According to r²SCAN+U, Mn2Ba4O7 (Cmce, no. 64) has a density of states effective mass for electrons of 4.4 m_e, a N_c at 300 K of 2.3e+20 cm⁻³, a separation between the lowest conduction band and the next one of the same spin of 0.00 eV, a hole effective mass m_p* of 3.7 m_e, a m_h* (DOS) of 6.9 m_e and an effective density of states in the valence band at 300 K of 4.5e+20 cm⁻³.
At the r²SCAN+rVV10 level, Na2SmYTe4 (P2/m) shows a density of states effective mass for electrons of 1.1 m_e, a N_c at 300 K of 2.9e+19 cm⁻³, an E_CB2 − E_CB1 of 0.01 eV, a hole effective mass m_p* of 0.55 m_e, a m_h* (DOS) of 1.0 m_e and an effective density of states in the valence band at 300 K of 2.5e+19 cm⁻³.
According to DFT-r2SCAN, Ta3O6N (Cm, no. 8) has a density of states effective mass for electrons of 1.1 m_e, a N_c at 300 K of 3e+19 cm⁻³, an E_CB2 − E_CB1 of 0.29 eV, a hole effective mass m_p* of 3.4 m_e, a m_h* (DOS) of 4.9 m_e and an effective density of states in the valence band at 300 K of 2.7e+20 cm⁻³.
At the r²SCAN+U+rVV10 level, CrAl2Cl8 (Pca21, no. 29) shows a density of states effective mass for electrons of 12 m_e, a N_c at 300 K of 1.1e+21 cm⁻³, a separation between the lowest conduction band and the next one of the same spin of 0.00 eV, an exchange splitting between the conduction band minima of the two spin channels of 1.87 eV, a hole effective mass m_p* of 24 m_e and a m_h* (DOS) of 6.1 m_e.
At the r²SCAN+rVV10 level, Sr4SeS3 (P4/mmm, no. 123) shows a density of states effective mass for electrons of 0.93 m_e, a N_c at 300 K of 2.3e+19 cm⁻³, an E_CB2 − E_CB1 of 0.00 eV, a hole effective mass m_p* of 0.85 m_e, a m_h* (DOS) of 1.6 m_e and an effective density of states in the valence band at 300 K of 5.1e+19 cm⁻³.
According to DFT-r2SCAN, ZrCaNa2Si2O7F2 (P21/c, no. 14) has a density of states effective mass for electrons of 3.6 m_e, a N_c at 300 K of 1.7e+20 cm⁻³, an E_CB2 − E_CB1 of 0.00 eV, a hole effective mass m_p* of 13 m_e, a m_h* (DOS) of 15 m_e and an effective density of states in the valence band at 300 K of 1.5e+21 cm⁻³.
According to r²SCAN+rVV10, C9H16Cl2NO8Pr (P-1) has a density of states effective mass for electrons of 16 m_e, a N_c at 300 K of 1.6e+21 cm⁻³, an E_CB2 − E_CB1 of 0.09 eV, a hole effective mass m_p* of 8.1 m_e, a m_h* (DOS) of 6.7 m_e and an effective density of states in the valence band at 300 K of 4.4e+20 cm⁻³.
At the r²SCAN+rVV10 level, SnBrCl (Pnma, no. 62) shows a density of states effective mass for electrons of 1.8 m_e, a N_c at 300 K of 5.9e+19 cm⁻³, an E_CB2 − E_CB1 of 0.00 eV, a hole effective mass m_p* of 1.4 m_e, a m_h* (DOS) of 3.0 m_e and an effective density of states in the valence band at 300 K of 1.3e+20 cm⁻³.
At the r²SCAN+rVV10 level, NH4I3 (Pnma, no. 62) shows a density of states effective mass for electrons of 4.2 m_e, a N_c at 300 K of 2.1e+20 cm⁻³, an E_CB2 − E_CB1 of 0.00 eV, a hole effective mass m_p* of 3.5 m_e, a m_h* (DOS) of 8.5 m_e and an effective density of states in the valence band at 300 K of 6.2e+20 cm⁻³.
According to r²SCAN+rVV10, C18H14N2O3 (P-1, no. 2) has a density of states effective mass for electrons of 9.1 m_e, a N_c at 300 K of 6.9e+20 cm⁻³, an E_CB2 − E_CB1 of 0.01 eV, a hole effective mass m_p* of 12 m_e, a m_h* (DOS) of 12 m_e and an effective density of states in the valence band at 300 K of 1e+21 cm⁻³.
At the r²SCAN+rVV10 level, AmKFr2Cl6 (Fm-3m, no. 225) shows a density of states effective mass for electrons of 5.3 m_e, a N_c at 300 K of 3.1e+20 cm⁻³, a separation between the lowest conduction band and the next one of the same spin of 3.10 eV, an exchange splitting between the conduction band minima of the two spin channels of 2.56 eV, a hole effective mass m_p* of 33 m_e and a m_h* (DOS) of 12 m_e.
According to r²SCAN+rVV10, β-PbCsIBr2 has a density of states effective mass for electrons of 0.48 m_e, a N_c at 300 K of 8.2e+18 cm⁻³, an E_CB2 − E_CB1 of 0.42 eV, a hole effective mass m_p* of 0.25 m_e, a m_h* (DOS) of 0.25 m_e and an effective density of states in the valence band at 300 K of 3.2e+18 cm⁻³.